Relaxed structures from a DFT study of interstitial H in amorphous In-Mg-Zn oxide (In:Mg:Zn = 3:1:2)

They can include metastable forms and reference structures, such as a clean host or a free molecule. Learned potentials proposed many of the starting structures, and made any amorphous part.

A periodic cell (HIn36Mg12O90Zn24, charge +1), relaxed in r2SCAN:
163
Lattice="12.78 0 0 0 12.78 0 0 0 12.78" pbc="T T T"
Zn 8.421 3.302 0.254
Zn 1.572 4.482 0.274
In 10.905 4.926 0.424
O 10.425 2.63 0.471
O 8.673 7.905 0.6
Zn 4.69 9.121 0.554
Mg 7.605 11.415 0.714
O 9.449 12.487 0.652
O 3.165 3.478 0.843
O 11.467 6.956 1.03
O 0.811 11.409 1.001
In 4.334 12.032 0.964
O 8.889 5.023 1.088
In 7.088 6.437 1.107
Mg 1.681 9.708 1.239
Mg 11.591 11.533 1.265
O 2.37 6.357 1.412
O 12.74 4.569 1.462
O 3.035 0.665 1.565
In 12.455 2.503 1.696
O 5.601 5.026 1.687
O 5.506 7.857 1.684
O 6.233 12.633 1.74
O 3.507 10.252 1.77
Zn 6.41 1.774 1.852
O 11.978 0.548 2.052
In 9.833 1.097 2.231
O 8.185 2.445 2.159
In 0.456 6.495 2.283
In 9.739 7.494 2.385
O 0.474 8.644 2.412
O 7.766 10.401 2.418
Mg 1.277 12.709 2.435
Zn 3.237 2.811 2.645
H 12.415 9.139 2.567
In 4.123 6.473 2.664
O 1.388 2.059 3.002
O 7.785 6.96 3.046
Zn 6.823 8.733 2.953
O 11.374 10.596 2.976
In 9.088 4.171 3.092
O 5.143 2.37 3.228
O 10.796 2.845 3.288
O 10.482 5.726 3.343
Zn 6.411 11.513 3.446
O 3.392 4.545 3.694
O 3.187 8.094 3.809
In 3.517 10.194 3.934
In 9.458 10.798 3.851
O 1.593 11.399 4
O 9.577 8.692 4.061
O 9.712 0.259 4.153
In 5.443 4.22 4.257
O 0.728 6.025 4.284
O 5.638 9.367 4.379
O 4.678 11.978 4.385
O 5.456 6.313 4.491
O 7.656 4.321 4.615
Zn 5.121 1.121 4.704
In 12.538 10.631 4.691
Zn 11.713 5.485 4.808
Mg 7.395 6.346 4.842
Zn 1.651 7.719 4.904
In 1.538 1.919 5.013
O 7.704 11.391 4.956
In 10.9 1.928 5.144
Zn 2.325 5.089 5.201
Mg 4.498 7.78 5.447
Zn 8.371 0.259 5.717
O 12.645 0.963 5.67
O 3.372 1.31 5.685
O 0.447 8.933 5.773
O 10.676 10.561 5.795
O 6.614 1.222 5.993
Zn 7.553 2.974 6.146
O 11.369 3.938 6.109
In 9.933 8.388 6.064
In 6.564 10.129 6.141
O 2.886 6.694 6.153
O 11.155 6.672 6.231
O 3.402 9.873 6.208
O 1.715 3.532 6.344
O 5.221 3.599 6.262
O 9.315 1.925 6.439
In 3.66 12.088 6.429
O 8.367 6.852 6.506
In 9.714 5.204 7.026
O 5.673 8.377 7.032
Zn 1.64 9.851 7.082
Mg 3.538 2.797 7.158
O 8.336 9.517 7.249
Mg 12.622 7.645 7.277
Zn 0.24 0.286 7.414
O 5.469 11.431 7.368
O 1.762 11.795 7.365
O 8.018 4.15 7.637
In 0.05 3.97 7.67
In 9.908 10.866 7.829
O 8.404 12.517 7.819
In 6.359 0.433 7.992
Zn 2.747 6.214 8.004
O 10.969 8.69 7.979
O 11.242 12.551 8.036
In 5.858 4.394 8.08
O 0.677 6 8.113
Zn 4.278 9.273 8.062
In 7.334 7.841 8.211
O 3.843 0.886 8.277
In 9.807 1.27 8.408
O 3.708 4.447 8.454
O 1.018 8.822 8.59
O 10.644 5.495 8.886
O 6.199 2.458 9.006
O 11.243 2.719 8.986
O 6.357 6.108 9.096
O 3.487 7.694 9.108
O 0.769 0.799 9.239
Mg 10.405 7.381 9.312
In 2.465 12.312 9.413
Zn 12.196 9.456 9.482
O 1.006 3.752 9.56
O 3.767 10.554 9.557
O 10.696 10.695 9.842
Mg 12.086 12.164 9.807
Zn 4.571 1.569 9.914
O 8.639 7.426 9.919
Zn 10.096 3.975 10.036
O 6.303 8.933 9.97
In 12.778 5.719 10.143
O 6.067 0.134 10.175
Mg 2.894 4.348 10.271
In 2.287 9.136 10.347
O 0.86 10.909 10.315
O 9.163 1.171 10.45
Mg 7.75 5.697 10.453
In 5.032 7.138 10.489
O 11.876 7.66 10.549
In 5.752 10.875 10.541
In 12.698 2.275 10.585
In 7.314 2.013 10.727
O 8.398 3.933 10.992
O 3.807 2.74 11.129
O 11.523 4.482 11.313
O 4.206 5.445 11.371
O 11.988 0.396 11.469
O 1.592 5.606 11.46
Zn 9.827 10.889 11.543
O 2.781 12.64 11.539
In 7.867 8.522 11.562
O 7.959 10.6 11.656
O 6.739 6.689 11.823
O 3.844 8.376 11.765
Zn 0.905 11.927 11.998
Zn 10.243 0.977 12.086
O 1.32 8.693 12.303
Zn 2.607 6.992 12.372
In 2.666 1.685 12.542
O 0.775 2.553 12.535
In 12.043 8.444 12.46
O 6.519 2.582 12.643
O 5.503 10.775 12.604
In 4.947 4.075 12.686
O 11.092 10.174 12.741

A periodic cell (HIn36Mg12O90Zn24, charge +1), relaxed in HSE06:
163
Lattice="12.78 0 0 0 12.78 0 0 0 12.78" pbc="T T T"
Zn 1.556 4.456 0.239
Zn 8.427 3.314 0.251
O 10.444 2.646 0.477
In 10.908 4.942 0.453
Zn 4.669 9.126 0.546
O 8.682 7.88 0.601
O 9.474 12.499 0.679
O 3.164 3.47 0.82
Mg 7.661 11.422 0.753
O 0.801 11.411 0.984
O 8.896 5.022 1.1
In 7.089 6.447 1.106
O 11.489 6.964 1.054
In 4.378 12.021 1.064
Mg 1.675 9.723 1.237
Mg 11.585 11.531 1.262
O 2.388 6.37 1.418
O 3.035 0.643 1.524
O 12.749 4.563 1.46
O 5.594 5.052 1.645
In 12.466 2.498 1.678
O 5.51 7.87 1.678
O 3.501 10.249 1.794
O 6.266 12.629 1.773
Zn 6.427 1.782 1.864
O 11.99 0.557 2.041
O 8.208 2.437 2.149
In 9.855 1.099 2.249
In 0.485 6.492 2.273
In 9.731 7.481 2.395
O 0.495 8.642 2.421
O 7.788 10.399 2.441
Mg 1.278 12.696 2.421
H 12.427 9.117 2.539
Zn 3.243 2.847 2.632
In 4.144 6.481 2.659
O 1.406 2.06 2.998
O 7.78 6.966 3.047
Zn 6.822 8.733 2.956
O 11.364 10.599 2.971
In 9.088 4.156 3.088
O 5.149 2.384 3.236
O 10.796 2.84 3.303
O 10.457 5.714 3.348
Zn 6.425 11.489 3.484
O 3.412 4.565 3.69
O 3.211 8.091 3.823
In 9.468 10.787 3.869
In 3.51 10.188 3.954
O 1.576 11.369 3.983
O 9.61 8.682 4.062
O 9.718 0.264 4.163
In 5.438 4.223 4.286
O 0.722 6.027 4.269
O 5.651 9.39 4.389
O 4.663 11.982 4.373
O 5.471 6.309 4.489
O 7.649 4.308 4.594
Zn 5.116 1.127 4.715
In 12.538 10.57 4.655
Zn 11.703 5.5 4.808
Mg 7.409 6.33 4.836
Zn 1.666 7.704 4.908
In 1.542 1.93 5.003
O 7.725 11.377 4.981
In 10.891 1.946 5.159
Zn 2.324 5.09 5.192
Mg 4.514 7.772 5.446
Zn 8.38 0.261 5.725
O 12.645 1.033 5.682
O 3.36 1.306 5.682
O 0.455 8.919 5.771
O 10.689 10.539 5.795
O 6.62 1.222 6.002
Zn 7.565 2.974 6.148
O 11.363 3.955 6.135
In 9.929 8.382 6.067
O 2.899 6.687 6.153
O 11.148 6.677 6.236
O 3.405 9.887 6.213
In 6.569 10.13 6.157
O 1.714 3.536 6.333
O 5.215 3.602 6.273
In 3.661 12.095 6.435
O 9.327 1.924 6.466
O 8.369 6.856 6.503
In 9.713 5.218 7.046
O 5.683 8.385 7.035
Zn 1.634 9.851 7.076
Mg 3.535 2.792 7.158
Mg 12.61 7.644 7.288
O 8.336 9.511 7.256
O 5.473 11.453 7.345
O 1.757 11.794 7.343
Zn 0.217 0.26 7.385
O 8.001 4.178 7.613
In 0.058 3.982 7.664
In 9.905 10.856 7.82
O 8.412 12.516 7.828
In 6.381 0.423 7.995
Zn 2.749 6.217 8.006
O 10.963 8.683 7.983
O 11.224 12.538 8.025
In 5.856 4.387 8.089
O 0.667 5.998 8.126
Zn 4.274 9.262 8.064
In 7.333 7.839 8.213
O 3.812 0.881 8.273
In 9.812 1.257 8.429
O 3.71 4.439 8.449
O 1.025 8.814 8.586
O 10.623 5.505 8.895
O 6.205 2.446 9.002
O 11.226 2.712 9.021
O 6.354 6.112 9.091
O 3.491 7.695 9.114
O 0.741 0.783 9.206
Mg 10.399 7.385 9.325
In 2.433 12.31 9.383
Zn 12.197 9.449 9.484
O 0.987 3.748 9.552
O 3.746 10.557 9.551
O 10.681 10.694 9.825
Mg 12.072 12.155 9.791
Zn 4.568 1.546 9.903
O 8.629 7.444 9.921
O 6.292 8.951 9.986
Zn 10.107 3.989 10.067
In 12.778 5.722 10.149
O 6.062 0.115 10.155
Mg 2.907 4.336 10.263
In 2.283 9.14 10.338
O 0.837 10.891 10.299
O 9.138 1.185 10.461
Mg 7.74 5.714 10.455
In 5.03 7.141 10.491
In 12.717 2.24 10.552
O 11.876 7.662 10.555
In 5.707 10.877 10.556
In 7.305 2.035 10.725
O 8.382 3.948 10.99
O 3.816 2.728 11.123
O 11.503 4.563 11.338
O 4.236 5.425 11.335
O 11.972 0.395 11.443
O 1.606 5.598 11.441
Zn 9.83 10.858 11.532
O 2.704 12.686 11.463
In 7.858 8.52 11.573
O 7.966 10.577 11.717
O 6.735 6.708 11.824
O 3.829 8.367 11.758
Zn 0.887 11.937 11.977
Zn 10.244 0.99 12.094
O 1.312 8.695 12.3
Zn 2.584 6.996 12.373
In 2.672 1.677 12.524
O 0.776 2.54 12.508
In 12.042 8.436 12.462
O 6.518 2.591 12.635
O 5.452 10.796 12.602
In 4.941 4.076 12.672
O 11.1 10.163 12.738

A periodic cell (HIn36Mg12O90Zn24, charge -1), relaxed in r2SCAN:
163
Lattice="12.78 0 0 0 12.78 0 0 0 12.78" pbc="T T T"
Zn 8.493 3.294 0.223
O 10.493 2.714 0.448
Zn 1.717 4.465 0.488
In 10.924 4.996 0.502
O 1.082 8.282 0.574
Zn 4.63 9.148 0.563
O 8.682 7.931 0.679
Mg 7.604 11.42 0.695
O 9.43 12.555 0.651
In 4.255 11.991 0.861
O 3.263 3.351 0.958
O 8.874 5.008 1.119
In 7.141 6.409 1.139
O 11.377 7.01 1.149
O 0.723 11.348 1.061
Mg 11.496 11.594 1.17
O 12.778 4.657 1.501
O 2.546 6.164 1.529
O 3.003 0.617 1.64
O 5.626 7.934 1.621
In 12.454 2.571 1.725
O 6.165 12.607 1.69
Zn 6.473 1.713 1.817
O 5.58 5.035 1.755
O 3.504 10.25 1.795
Mg 1.501 9.764 1.896
O 11.945 0.593 1.957
O 8.234 2.413 2.139
In 0.551 6.711 2.196
In 9.869 1.079 2.292
O 7.764 10.487 2.425
In 9.742 7.502 2.487
Mg 1.168 12.702 2.476
In 4.252 6.689 2.607
Zn 3.29 2.459 2.667
Zn 6.922 8.792 2.927
O 11.165 10.781 2.88
O 1.304 1.962 3.019
In 9.077 4.13 3.116
O 7.742 6.96 3.094
O 0.417 8.579 3.14
O 5.248 2.277 3.236
O 10.82 2.85 3.321
O 10.376 5.712 3.446
Zn 6.373 11.574 3.427
O 1.548 11.128 3.748
O 3.249 8.159 3.8
In 9.402 10.881 3.899
In 3.586 10.264 3.975
In 5.381 4.178 4.15
O 9.45 8.755 4.082
O 3.222 3.853 4.216
O 0.765 5.956 4.197
O 9.727 0.345 4.253
O 5.686 9.401 4.34
O 5.315 6.263 4.448
In 12.451 10.183 4.352
O 4.688 12.045 4.477
O 7.603 4.295 4.582
Zn 1.537 7.803 4.71
Zn 5.151 1.172 4.827
Zn 11.768 5.5 4.752
Mg 7.301 6.298 4.857
In 1.642 2.277 5.002
O 7.665 11.49 4.959
In 10.969 1.965 5.214
Zn 2.268 5.21 5.225
Mg 4.443 7.813 5.466
Zn 8.393 0.313 5.799
O 0.028 1.245 5.77
O 3.385 1.393 5.814
O 10.661 10.475 5.758
O 0.446 8.959 5.852
O 6.611 1.21 6.139
O 11.374 4.002 6.117
O 2.797 6.819 6.139
In 9.882 8.386 6.068
In 6.662 10.086 6.098
Zn 7.532 2.987 6.157
O 5.392 3.742 6.232
O 11.155 6.718 6.159
O 3.458 9.934 6.208
O 9.361 1.978 6.508
O 1.66 3.739 6.515
O 8.34 6.829 6.477
In 3.762 12.16 6.545
Mg 3.595 3.14 6.851
In 9.722 5.209 6.953
O 5.743 8.335 6.964
Zn 1.633 9.979 6.975
Mg 12.539 7.71 7.226
O 8.373 9.499 7.286
Zn 0.409 0.384 7.417
O 5.574 11.28 7.421
O 1.864 11.84 7.455
O 8.072 4.154 7.639
In 12.738 4.104 7.789
In 10.036 10.877 7.772
O 8.519 12.484 7.813
Zn 2.339 6.966 7.973
O 10.976 8.657 8.028
Zn 4.462 9.42 8.015
O 11.388 12.612 8.004
In 6.415 0.317 8.133
In 5.991 4.324 8.154
O 0.58 6.15 8.248
In 7.359 7.805 8.227
O 4.116 0.57 8.426
In 9.886 1.262 8.45
O 1.132 8.814 8.451
O 3.944 3.874 8.62
O 10.695 5.427 8.785
O 6.352 2.376 9.046
O 3.698 7.769 9.031
O 11.321 2.714 9.077
O 6.395 6.092 9.11
O 0.953 0.8 9.324
Mg 10.467 7.287 9.332
Zn 4.402 2.117 9.506
Zn 12.293 9.381 9.505
In 2.623 12.285 9.548
O 1.005 3.864 9.642
O 3.887 10.534 9.634
O 10.816 10.734 9.755
Mg 12.222 12.165 9.781
O 8.694 7.347 9.935
O 6.369 8.856 10.005
Zn 10.165 4.019 10.072
In 2.43 9.099 10.238
O 6.398 12.763 10.242
Mg 2.933 4.323 10.308
O 0.94 10.826 10.349
In 0.177 5.85 10.353
O 9.251 1.129 10.484
Mg 7.763 5.635 10.479
In 5.07 7.1 10.547
In 0.031 2.259 10.604
O 11.827 7.724 10.649
In 5.907 10.815 10.582
In 7.34 1.863 10.8
H 1.391 7.826 10.904
O 8.445 3.877 10.997
O 3.747 2.65 11.185
O 4.461 5.25 11.203
O 11.477 4.759 11.347
Zn 9.826 10.928 11.36
O 12.061 0.376 11.463
O 1.786 5.506 11.617
In 7.955 8.451 11.591
O 8.012 10.535 11.665
O 2.839 12.488 11.728
O 3.82 8.294 11.831
O 6.8 6.649 11.863
Zn 10.34 1.011 12.117
Zn 0.931 11.755 12.063
Zn 2.437 7.114 12.522
In 2.642 1.624 12.581
O 0.801 2.577 12.576
In 11.98 8.499 12.578
O 11.102 10.276 12.585
O 5.548 10.736 12.618
O 6.56 2.564 12.676
In 4.963 4.016 12.728

A periodic cell (HIn36Mg12O90Zn24, charge -1), relaxed in HSE06:
163
Lattice="12.78 0 0 0 12.78 0 0 0 12.78" pbc="T T T"
Zn 8.492 3.303 0.217
O 10.507 2.737 0.447
Zn 1.715 4.474 0.46
In 10.926 4.992 0.516
O 1.072 8.274 0.589
Zn 4.622 9.161 0.552
O 8.681 7.901 0.67
Mg 7.636 11.422 0.721
O 9.446 12.561 0.658
O 3.266 3.36 0.937
In 4.267 11.997 0.899
O 8.875 5.006 1.132
In 7.141 6.414 1.137
O 0.73 11.346 1.052
O 11.384 6.999 1.163
Mg 11.51 11.585 1.178
O 0.005 4.648 1.493
O 2.551 6.175 1.537
O 3.009 0.63 1.612
O 5.623 7.942 1.609
In 12.469 2.571 1.713
O 5.577 5.058 1.716
O 6.172 12.59 1.719
Zn 6.484 1.704 1.825
O 3.51 10.259 1.809
O 11.956 0.608 1.924
Mg 1.504 9.773 1.896
O 8.256 2.39 2.122
In 0.56 6.716 2.194
In 9.891 1.064 2.303
O 7.803 10.482 2.437
In 9.733 7.472 2.48
Mg 1.172 12.696 2.464
In 4.263 6.699 2.596
Zn 3.285 2.484 2.657
Zn 6.915 8.801 2.907
O 11.191 10.86 2.924
O 1.31 1.954 3.03
In 9.079 4.099 3.105
O 7.736 6.988 3.097
O 0.441 8.582 3.138
O 5.251 2.289 3.239
O 10.824 2.837 3.329
O 10.348 5.69 3.449
Zn 6.378 11.537 3.457
O 1.552 11.125 3.748
O 3.274 8.159 3.81
In 9.419 10.868 3.917
In 3.581 10.266 3.989
O 9.575 8.745 4.058
O 3.227 3.841 4.237
In 5.376 4.176 4.166
O 0.741 5.967 4.187
O 9.725 0.356 4.258
O 5.704 9.459 4.321
In 12.457 10.165 4.345
O 5.32 6.256 4.429
O 4.668 12.051 4.499
O 7.596 4.28 4.552
Zn 1.546 7.803 4.708
Zn 5.143 1.175 4.835
Zn 11.743 5.512 4.758
Mg 7.314 6.279 4.842
In 1.644 2.247 5.012
O 7.689 11.468 4.973
In 10.959 1.972 5.223
Zn 2.229 5.199 5.209
Mg 4.437 7.789 5.47
Zn 8.399 0.305 5.811
O 0.013 1.266 5.782
O 3.383 1.397 5.836
O 0.441 8.957 5.848
O 10.65 10.465 5.782
O 6.616 1.207 6.146
O 11.361 4.013 6.139
O 2.792 6.801 6.133
In 9.879 8.387 6.066
In 6.661 10.087 6.106
Zn 7.539 2.984 6.153
O 5.397 3.755 6.235
O 11.142 6.724 6.172
O 3.461 9.934 6.211
O 9.375 1.968 6.529
O 1.642 3.73 6.501
O 8.34 6.832 6.463
In 3.766 12.159 6.558
Mg 3.592 3.174 6.82
O 5.747 8.335 6.95
In 9.718 5.224 6.974
Zn 1.634 9.975 6.97
Mg 12.524 7.713 7.232
O 8.367 9.484 7.284
Zn 0.393 0.358 7.41
O 5.58 11.285 7.412
O 1.868 11.838 7.443
O 8.057 4.173 7.612
In 12.739 4.101 7.784
In 10.025 10.864 7.786
O 8.526 12.479 7.825
Zn 2.322 6.982 7.962
O 10.974 8.659 8.041
Zn 4.466 9.413 8.015
O 11.379 12.595 8.016
In 6.422 0.308 8.133
In 5.994 4.318 8.156
In 7.354 7.801 8.219
O 0.562 6.141 8.255
O 4.118 0.538 8.444
O 1.142 8.8 8.441
In 9.897 1.248 8.463
O 3.943 3.874 8.601
O 10.66 5.437 8.803
O 6.347 2.37 9.045
O 3.696 7.763 9.033
O 11.323 2.711 9.087
O 6.395 6.091 9.1
O 0.95 0.786 9.312
Mg 10.46 7.295 9.346
Zn 4.388 2.118 9.477
Zn 12.301 9.375 9.514
In 2.609 12.273 9.542
O 0.994 3.86 9.636
O 3.881 10.531 9.634
O 10.8 10.728 9.767
Mg 12.212 12.153 9.782
O 8.681 7.364 9.933
O 6.36 8.866 10.004
Zn 10.167 4.015 10.092
In 2.442 9.097 10.228
O 6.432 12.745 10.228
Mg 2.936 4.325 10.297
In 0.157 5.834 10.346
O 0.93 10.824 10.335
O 9.246 1.174 10.487
Mg 7.758 5.647 10.475
In 5.07 7.097 10.541
In 0.049 2.235 10.579
In 5.903 10.817 10.589
O 11.834 7.719 10.654
In 7.331 1.869 10.792
H 1.356 7.914 10.941
O 8.425 3.89 10.996
O 3.745 2.654 11.168
O 4.465 5.247 11.189
O 12.058 0.378 11.449
O 11.449 4.811 11.36
Zn 9.832 10.892 11.389
O 1.777 5.529 11.591
In 7.941 8.442 11.594
O 8.01 10.51 11.702
O 2.812 12.513 11.703
O 3.827 8.281 11.826
O 6.793 6.654 11.859
Zn 10.346 1.024 12.123
Zn 0.93 11.779 12.051
Zn 2.432 7.123 12.522
In 2.652 1.633 12.562
O 0.809 2.571 12.552
In 11.984 8.476 12.581
O 11.095 10.239 12.628
O 5.514 10.762 12.607
O 6.551 2.56 12.666
In 4.964 4.02 12.711

A periodic cell (In36Mg12O90Zn24), relaxed in r2SCAN:
162
Lattice="12.78 0 0 0 12.78 0 0 0 12.78" pbc="T T T"
Zn 8.483 3.264 0.25
Zn 1.624 4.451 0.362
O 10.482 2.639 0.499
In 10.936 4.949 0.526
Zn 4.726 9.121 0.593
O 8.717 7.866 0.668
Mg 7.636 11.393 0.727
O 9.436 12.507 0.681
In 4.312 11.987 0.92
O 3.172 3.407 0.957
O 8.894 4.981 1.123
O 11.518 6.989 1.088
O 0.745 11.348 1.062
In 7.143 6.369 1.157
Mg 11.501 11.533 1.199
O 0.006 4.572 1.524
O 2.46 6.281 1.52
Mg 1.619 9.68 1.52
O 3.039 0.608 1.639
In 12.447 2.488 1.738
O 5.649 7.895 1.685
O 6.218 12.596 1.721
Zn 6.471 1.714 1.835
O 5.55 5.025 1.762
O 3.537 10.21 1.787
O 11.929 0.522 2.019
O 8.227 2.414 2.166
In 9.848 1.06 2.305
In 0.5 6.5 2.362
In 9.786 7.484 2.45
O 7.772 10.421 2.446
Mg 1.199 12.65 2.511
Zn 3.277 2.491 2.644
In 4.249 6.618 2.631
O 0.597 8.537 2.815
O 11.176 10.618 2.863
O 1.31 1.911 3.009
Zn 6.969 8.72 3.019
In 9.09 4.139 3.135
O 7.802 6.856 3.102
O 5.222 2.262 3.234
O 10.536 5.676 3.308
O 10.81 2.828 3.351
Zn 6.425 11.522 3.44
O 3.296 8.077 3.858
In 9.443 10.822 3.939
O 1.589 11.151 3.853
In 3.563 10.181 3.961
O 3.182 3.898 4.141
O 9.423 8.684 4.074
In 12.576 10.048 4.213
O 9.738 0.28 4.255
In 5.346 4.11 4.253
O 0.784 5.91 4.363
O 5.711 9.26 4.435
O 4.723 11.931 4.433
O 5.331 6.196 4.493
O 7.622 4.258 4.619
Zn 5.163 1.073 4.768
Zn 11.738 5.428 4.812
Zn 1.652 7.695 4.782
Mg 7.309 6.25 4.875
In 1.69 2.27 4.973
O 7.681 11.414 4.991
In 10.966 1.915 5.22
Zn 2.386 5.133 5.404
Mg 4.502 7.776 5.518
O 3.387 1.272 5.71
Zn 8.388 0.264 5.791
O 0.049 1.315 5.811
O 0.47 8.849 5.798
O 10.659 10.402 5.764
O 6.616 1.173 6.091
In 9.826 8.364 6.079
Zn 7.555 2.939 6.167
O 11.373 3.966 6.167
O 11.072 6.67 6.155
O 2.865 6.78 6.245
O 3.418 9.877 6.231
In 6.603 10.083 6.163
O 5.313 3.606 6.296
O 9.353 1.935 6.501
O 8.293 6.807 6.526
In 3.701 12.082 6.482
O 1.796 3.601 6.589
In 9.72 5.194 7.044
Zn 1.597 9.899 7.017
Mg 3.631 2.751 7.109
O 5.667 8.349 7.1
Mg 12.49 7.623 7.199
O 8.334 9.485 7.319
Zn 0.381 0.331 7.391
O 5.495 11.332 7.43
O 1.833 11.782 7.464
In 0.048 3.939 7.74
O 8.061 4.122 7.656
In 10.004 10.861 7.753
O 8.48 12.468 7.83
Zn 2.289 6.958 8.05
O 10.974 8.627 8.013
O 11.356 12.583 7.983
In 6.382 0.344 8.102
In 5.971 4.316 8.142
Zn 4.352 9.383 8.11
O 0.541 6.045 8.165
O 4 0.784 8.331
In 7.33 7.8 8.271
In 9.861 1.234 8.449
O 1.126 8.744 8.552
O 3.975 3.859 8.723
O 10.622 5.461 8.916
O 6.383 2.364 9.046
O 11.299 2.697 9.054
O 6.368 6.062 9.158
O 3.535 7.776 9.226
O 0.896 0.788 9.299
Mg 10.434 7.343 9.371
Zn 12.268 9.388 9.464
In 2.61 12.335 9.509
O 1.008 3.802 9.645
Zn 4.49 2.104 9.655
O 3.848 10.565 9.667
O 10.789 10.704 9.746
Mg 12.192 12.147 9.764
O 8.666 7.372 9.975
O 6.335 8.854 10.048
Zn 10.116 3.943 10.093
O 6.287 0.01 10.228
In 0.004 5.713 10.238
Mg 2.9 4.351 10.328
O 0.909 10.828 10.338
O 9.246 1.114 10.496
Mg 7.779 5.629 10.5
In 2.362 9.187 10.473
In 12.759 2.231 10.615
In 5.059 7.09 10.57
O 11.921 7.677 10.596
In 5.882 10.823 10.592
In 7.337 1.841 10.821
O 8.412 3.852 11.028
O 3.772 2.698 11.265
O 11.478 4.562 11.386
O 4.246 5.386 11.409
Zn 9.832 10.877 11.375
O 12.039 0.338 11.465
O 1.616 5.614 11.553
In 7.915 8.451 11.629
O 8.007 10.533 11.678
O 2.792 12.523 11.681
O 6.783 6.619 11.886
O 3.861 8.32 11.853
Zn 10.317 0.958 12.141
Zn 0.888 11.81 12.051
Zn 2.564 7.018 12.495
In 12.054 8.478 12.516
O 1.34 8.697 12.48
In 2.637 1.616 12.601
O 0.78 2.546 12.568
O 11.1 10.22 12.603
O 5.562 10.737 12.637
O 6.536 2.555 12.692
In 4.928 4.01 12.756

A periodic cell (HIn36Mg12O90Zn24, charge +1), relaxed in r2SCAN:
163
Lattice="12.78 0 0 0 12.78 0 0 0 12.78" pbc="T T T"
O 11.057 10.227 0.056
Zn 8.404 3.349 0.325
Zn 1.662 4.529 0.326
In 10.917 4.922 0.425
O 10.405 2.731 0.511
Zn 4.641 9.097 0.567
O 8.671 7.96 0.652
Mg 11.684 12.009 0.714
O 9.409 12.621 0.652
Mg 7.661 11.443 0.759
O 3.2 3.437 0.872
O 11.467 6.926 0.948
In 4.341 12.008 0.945
O 0.811 11.488 0.966
O 8.882 5.073 1.154
In 7.133 6.487 1.183
O 2.369 6.33 1.446
O 0.006 4.612 1.467
O 3.039 0.636 1.61
O 5.649 5.048 1.728
O 5.523 7.869 1.718
Mg 1.571 9.844 1.702
In 12.517 2.586 1.774
O 3.536 10.238 1.791
O 6.234 12.602 1.764
Zn 6.465 1.733 1.895
O 12.02 0.651 2.043
H 10.974 10.294 1.966
O 8.216 2.45 2.222
In 9.882 1.107 2.288
In 0.434 6.524 2.347
In 9.844 7.489 2.359
O 0.269 8.593 2.475
O 7.833 10.43 2.493
Mg 1.228 12.698 2.47
Zn 3.282 2.74 2.666
In 4.138 6.458 2.678
O 11.16 10.967 2.654
Zn 6.809 8.792 2.955
O 1.423 2.034 3.076
In 9.145 4.173 3.129
O 7.904 7.138 3.16
O 5.19 2.347 3.255
O 10.842 2.857 3.348
O 10.56 5.715 3.337
Zn 6.379 11.529 3.479
O 1.464 10.967 3.641
O 3.437 4.512 3.702
O 3.22 8.061 3.838
O 10.286 8.776 3.928
In 9.431 10.887 3.946
In 3.536 10.173 3.97
In 12.389 9.844 4.099
O 9.729 0.307 4.228
In 5.488 4.213 4.254
O 0.778 5.957 4.33
O 5.649 9.403 4.406
O 4.639 11.994 4.431
O 5.506 6.31 4.472
O 7.696 4.343 4.63
Zn 5.135 1.125 4.752
Zn 11.749 5.477 4.849
Mg 7.424 6.347 4.863
Zn 1.727 7.631 4.975
O 7.661 11.447 4.994
In 1.555 2.011 5.086
In 10.909 1.977 5.224
Zn 2.395 5.06 5.221
Mg 4.558 7.748 5.45
O 3.386 1.333 5.714
Zn 8.379 0.302 5.767
O 0.437 8.823 5.752
O 10.606 10.508 5.761
O 12.674 1.182 5.884
O 6.621 1.242 6.048
In 9.968 8.402 6.042
Zn 7.544 3.014 6.195
O 11.376 3.973 6.177
O 2.981 6.656 6.185
O 11.163 6.678 6.245
O 3.372 9.917 6.223
In 6.572 10.148 6.187
O 5.272 3.631 6.279
O 1.772 3.583 6.427
O 9.311 1.968 6.504
O 8.404 6.913 6.485
In 3.693 12.12 6.501
O 5.689 8.382 7.038
Zn 1.528 9.936 6.967
In 9.733 5.248 7.073
Mg 3.591 2.8 7.19
Mg 12.629 7.612 7.302
O 8.344 9.533 7.273
O 5.496 11.449 7.415
O 1.764 11.834 7.387
Zn 0.241 0.282 7.519
In 0.069 3.947 7.734
O 8.02 4.214 7.661
In 9.969 10.847 7.834
O 8.456 12.502 7.824
In 6.43 0.428 8.04
Zn 2.758 6.162 8.024
O 10.986 8.684 8.001
Zn 4.245 9.246 8.024
In 5.864 4.434 8.121
O 11.274 12.529 8.149
O 0.698 5.989 8.16
In 7.36 7.88 8.249
O 3.824 0.876 8.303
In 9.842 1.265 8.438
O 3.727 4.424 8.467
O 1.05 8.837 8.524
O 10.655 5.536 8.938
O 6.178 2.473 9.011
O 11.263 2.721 9.037
O 6.401 6.152 9.109
O 3.52 7.652 9.101
O 0.775 0.762 9.411
Mg 10.448 7.418 9.404
In 2.494 12.304 9.434
Zn 12.249 9.436 9.473
O 3.775 10.527 9.536
O 1.022 3.74 9.631
Zn 4.585 1.522 9.947
O 10.755 10.648 9.882
O 8.666 7.469 9.972
O 6.304 8.938 10.004
Mg 12.118 12.155 9.979
Zn 10.109 4.007 10.058
O 6.08 0.13 10.184
In 0.064 5.723 10.207
Mg 2.941 4.286 10.294
In 2.332 9.06 10.271
O 0.937 10.867 10.298
O 9.083 1.237 10.412
Mg 7.759 5.746 10.504
In 5.04 7.098 10.528
O 11.97 7.696 10.621
In 5.727 10.875 10.556
In 7.277 2.113 10.743
In 12.669 2.275 10.685
O 8.413 3.986 11.037
O 3.761 2.643 11.159
O 4.417 5.257 11.227
O 11.572 4.461 11.326
O 1.706 5.665 11.493
Zn 9.826 10.838 11.524
O 11.791 0.391 11.611
In 7.844 8.551 11.607
O 3.009 12.518 11.607
O 7.976 10.626 11.701
O 3.827 8.318 11.766
O 6.747 6.724 11.886
Zn 1.425 11.386 12.049
Zn 10.075 1.147 12.067
O 1.361 8.91 12.406
Zn 2.442 7.177 12.501
In 2.641 1.612 12.573
O 0.798 2.551 12.586
In 12.101 8.529 12.561
O 5.517 10.721 12.617
O 6.546 2.581 12.694
In 4.975 4.058 12.745
